Computed values

| compound | symmetry | case | functional | longest center-to-vertex distance in the Pd coordination polyhedron [Å] | dilatation ΔV/V [%] |
|---|---|---|---|---|---|
| triclinic Br6PdSe2 | P-1 | under 3 GPa | r2SCAN+D3(BJ) | 2.453 | -14.29 |